Q: What does HSE06 hybrid DFT give for TlGaSi2O6 (space group No. 1) (temperature: 300)?
A: The lattice thermal conductivity in HSE06 at 300 K in the best direction is 1.63 W/(m K), the mean lattice thermal conductivity with one isotope of each element at 300 K by the Boltzmann equation in HSE06 is 1.20 W/(m K), the share of the heat-carrying phonons' scattering that is by four-phonon collisions at 300 K by the Boltzmann equation in HSE06 is 34.8 %, the free path beyond which half of the heat is carried at 300 K by the Boltzmann equation in HSE06 is 1.7 nm, the lattice thermal conductivity along a at 300 K by the Boltzmann equation in HSE06 is 0.84 W/(m K) and the lattice thermal conductivity along b at 300 K by the Boltzmann equation in HSE06 is 1.63 W/(m K).

Q: What does HSE06 hybrid DFT give for TiSn3O8 (space group No. 71)?
A: The lattice thermal conductivity in HSE06 at 300 K in the best direction is 25.98 W/(m K).

Q: What does HSE06 hybrid DFT give for fersmite (calcium metaniobate)?
A: The lattice thermal conductivity in HSE06 at 300 K in the best direction is 5.58 W/(m K).